| crystal | space group | system | functional | remark | result |
|---|---|---|---|---|---|
| FeSi-type RuSi | P213 | interstitial Pt, in the growth that favours it most, with chemical potentials relative to the elements of -0.5 eV for Pt | r²SCAN with HSE06 band edges | an unsure finite-size correction; a lower state may be missing; the defect may not keep this charge in a larger cell; not checked against measurements | defect formation energy at the valence band maximum (q = +4) 5.97 eV; defect formation energy at the valence band maximum (q = +3) 5.53 eV |
| ordered Ga₀.₈₇₅Al₀.₁₂₅As | F-43m | H-for-As substitution, ordered alloy, 16e site, 4 Ga neighbours at a mean 2.46 Å, most favourable growth conditions, Δμ_H = -0.71 eV and Δμ_As = -0.9 eV relative to the elements | r²SCAN with HSE06 band edges | not checked against measurements | defect formation energy at the valence band maximum (q = +2) 2.04 eV; defect formation energy at the valence band maximum (q = +1) 2.76 eV; defect formation energy at the valence band maximum (q = 0) 3.15 eV; defect formation energy at the valence band maximum (q = -1) 4.34 eV; defect formation energy at the valence band maximum (q = -2) 5.32 eV; defect formation energy at the valence band maximum (q = -3) 7.12 eV |
| tetragonal BaTiO₃ | P4mm | Bi-for-Ba substitution, dopant-favourable growth limit, (Δμ_Bi, Δμ_Ba) = (0, -4.69) eV with respect to the elements | r²SCAN with HSE06 band edges | the perfect host is probably unstable at 0 K; not checked against measurements | defect formation energy at the valence band maximum (q = +1) -2.50 eV; defect formation energy E^f for a mid-gap Fermi level -0.85 eV |
| ordered In₀.₂₅Al₀.₇₅P | P-43m | Ir-for-In substitution, ordered alloy, at the chemical-potential limit that minimizes the defect formation energy, μ_Ir = -1.21 eV and μ_In = -0.12 eV referenced to the elements | r²SCAN with HSE06 band edges | an unsure finite-size correction; not checked against measurements | defect formation energy at the valence band maximum (q = -3) 10.06 eV |
| ordered Hf₀.₅Zr₀.₅O₂ | P2₁ | S-for-O substitution, ordered alloy structure, 2a position with a local environment of 2 Zr, 1 Hf and 1 O at distances averaging 2.21 Å, growth conditions minimizing the defect formation energy, μ − μ(element) = -0.11 eV for S and -2.95 eV for O | r²SCAN with HSE06 band edges | an unsure finite-size correction; not checked against measurements | defect formation energy at the valence band maximum (q = +6) -7.06 eV |
| cubic Y₂O₃ | Ia-3 | interstitial Ni atom, dopant-favourable growth limit, μ_Ni − μ_Ni(elemental) = 0 eV | r²SCAN with HSE06 band edges | a lower state may be missing; the defect may not keep this charge in a larger cell; not checked against measurements | defect formation energy at the valence band maximum (q = -3) 19.75 eV; defect formation energy at the valence band maximum (q = -4) 25.79 eV |
| ordered Ga₀.₂₅Al₀.₇₅P | P-43m | Fe-for-Al substitution, ordered alloy, at the chemical-potential limit that minimizes the defect formation energy, μ_Fe = -0.51 eV and μ_Al = -1.1 eV referenced to the elements | r²SCAN with HSE06 band edges | not converged with the cell's size; not checked against measurements | defect formation energy at the valence band maximum (q = +1) 1.51 eV |
| ordered Ga₀.₅Al₀.₅Sb | P-4m2 | interstitial Cr atom, ordered alloy, under the most favorable growth conditions for the defect, Δμ_Cr = -0.13 eV relative to the elemental phase | r²SCAN+rVV10 with HSE06 band edges | a lower state may be missing; not converged with the cell's size; not checked against measurements | defect formation energy at the valence band maximum (q = +2) 1.10 eV |
| α-quartz GeO2 | P3121 | interstitial Ar, in the growth that favours it most, with chemical potentials relative to the elements of 0 eV for Ar | r²SCAN with HSE06 band edges | a lower state may be missing; the guest may have taken a host atom's site; not checked against measurements | defect formation energy at the valence band maximum (q = +2) 0.12 eV |
| ordered In₀.₂₅Al₀.₇₅As | P-43m | I-for-As substitution, ordered alloy, at the chemical-potential limit that minimizes the defect formation energy, μ_I = -1.06 eV and μ_As = -0.76 eV referenced to the elements | r²SCAN with HSE06 band edges | not converged with the cell's size; not checked against measurements | defect formation energy at the valence band maximum (q = +2) 0.07 eV; defect formation energy at the valence band maximum (q = +1) 1.73 eV; defect formation energy at the valence band maximum (q = 0) 3.42 eV; defect formation energy E^f for a mid-gap Fermi level 2.22 eV |
| Ta₃N₅ (tantalum nitride) | Cmcm | Rh-for-Ta substitution, Wyckoff position 8f, coordinated by 6 N at 2.09 Å on average, μ_Rh − μ_Rh(element) = -0.3 eV and μ_Ta − μ_Ta(element) = -1.68 eV | r²SCAN with HSE06 band edges | not checked against measurements | defect formation energy at the valence band maximum (q = +5) 1.93 eV; defect formation energy at the valence band maximum (q = +4) 2.28 eV; defect formation energy at the valence band maximum (q = +3) 2.83 eV; defect formation energy at the valence band maximum (q = +2) 3.51 eV; defect formation energy at the valence band maximum (q = +1) 5.19 eV; defect formation energy at the valence band maximum (q = -1) 6.51 eV |
| ordered ZnSe₀.₂₅S₀.₇₅ | P-43m | interstitial Al atom, ordered compound, μi set to the pure elements | HSE | a lower state may be missing; the guest may have taken a host atom's site; not checked against measurements | defect formation energy at the valence band maximum (q = +1) 1.43 eV |
| zincblende CdTe | - | interstitial Si atom, dopant-favourable growth limit, μ_Si − μ_Si(elemental) = 0 eV | r²SCAN+rVV10 with HSE06 band edges | a lower state may be missing; not checked against measurements | defect formation energy at the valence band maximum (q = +3) 1.44 eV; defect formation energy at the valence band maximum (q = +2) 1.22 eV; defect formation energy at the valence band maximum (q = +1) 2.38 eV; defect formation energy at the valence band maximum (q = 0) 3.32 eV; defect formation energy at the valence band maximum (q = -1) 5.12 eV; defect formation energy at the valence band maximum (q = -2) 6.82 eV |
| BN | F-43m | Br on N's site, in the growth that favours it most, with chemical potentials relative to the elements of -1.08 eV for Br and -2.63 eV for N | r²SCAN with HSE06 band edges | not converged with the cell's size; not checked against measurements | defect formation energy at the valence band maximum (q = +1) 9.66 eV; defect formation energy at the valence band maximum (q = 0) 14.79 eV; defect formation energy at the valence band maximum (q = -1) 20.54 eV |
| Al₇BN₈ | Cm | interstitial As atom, ordered alloy, under the most favorable growth conditions for the defect, Δμ_As = 0 eV relative to the elemental phase | r²SCAN with HSE06 band edges | a lower state may be missing; not checked against measurements | defect formation energy at the valence band maximum (q = +1) 2.66 eV |
| 2H-MoSe₂ | - | Ir-for-Mo substitution, dopant-favourable growth limit, (Δμ_Ir, Δμ_Mo) = (-0.94, -1.97) eV with respect to the elements | r²SCAN+rVV10 with HSE06 band edges | not checked against measurements | defect formation energy at the valence band maximum (q = +1) 1.75 eV |
| Aurivillius-phase SrBi₂Ta₂O₉ | Cmc2₁ | Ru-for-Bi substitution, atoms exchanged with reservoirs of the pure elements | HSE | an unsure finite-size correction; a hybrid suits this metal reservoir poorly; not checked against measurements | defect formation energy at the valence band maximum (q = +5) -4.04 eV |
| monoclinic As₂Se₃ | - | Cr-for-As substitution, Wyckoff 4e, CN = 3 (Se), ⟨d⟩ = 2.42 Å, best-case growth for incorporation, μ − μ(element) = -1.8 eV for Cr and 0 eV for As | r²SCAN+rVV10 with HSE06 band edges | the defect may not keep this charge in a larger cell; not checked against measurements | defect formation energy at the valence band maximum (q = +2) 1.68 eV |
| zincblende ZnS | - | interstitial Al atom, dopant-favourable growth limit, μ_Al − μ_Al(elemental) = -0.28 eV | r²SCAN with HSE06 band edges | a lower state may be missing; not checked against measurements | defect formation energy at the valence band maximum (q = +2) -0.24 eV; defect formation energy at the valence band maximum (q = -1) 7.86 eV |
| β-MoSi₂ | P6₂22 | interstitial W atom, dopant-favourable growth limit, μ_W − μ_W(elemental) = -0.25 eV | r²SCAN with HSE06 band edges | an unsure finite-size correction; not converged with the cell's size; a lower state may be missing; the guest may have taken a host atom's site; not checked against measurements | defect formation energy at the valence band maximum (q = -2) 9.99 eV |
| rhombohedral LaAlO₃ | - | interstitial Cl atom, atoms exchanged with reservoirs of the pure elements | HSE | a lower state may be missing; not converged with the cell's size; the guest may have taken a host atom's site; not checked against measurements | defect formation energy at the valence band maximum (q = -1) 9.89 eV |
| GaAl7N8 | Cm | Er on Al's site, an ordered alloy, on the 2a site with 4 N neighbours at a mean 1.90 Å, with chemical potentials relative to the elements of 0 eV for Er and 0 eV for Al | r²SCAN with HSE06 band edges | not converged with the cell's size; the guest's 4f shell is frozen; not checked against measurements | defect formation energy at the valence band maximum (q = 0) 1.27 eV; defect formation energy at the valence band maximum (q = -1) 7.15 eV |
| diamond (C) | - | interstitial Ag atom, dopant-favourable growth limit, μ_Ag − μ_Ag(elemental) = 0 eV | r²SCAN with HSE06 band edges | a lower state may be missing; not checked against measurements | defect formation energy at the valence band maximum (q = +1) 22.96 eV |
| cubic Sc₂O₃ | - | Rh-for-Sc substitution, substitutional 8a site bonded to 6 O, mean bond length at the site 2.12 Å, chemical-potential limit that minimises the formation energy, μ_Rh − μ_Rh(elemental) = 0 eV, μ_Sc − μ_Sc(elemental) = -7.41 eV | r²SCAN with HSE06 band edges | not checked against measurements | defect formation energy at the valence band maximum (q = -3) 14.10 eV; defect formation energy E^f for a mid-gap Fermi level 0.22 eV |